{"compound": "thiospinel MgZr2S4", "method": "r²SCAN", "smallest eigenvalue of the plasma frequency tensor [eV]": 3.20, "intermediate-to-maximum principal plasma frequency ratio": 1, "integrated solar absorptance A_sol of an optically flat surface [%]": 61, "visible light transmittance of a film 10 nm thick [%]": 91, "−ε′/ε″ (633 nm)": 0.00, "reflectivity R(λ = 633 nm) [%]": 5}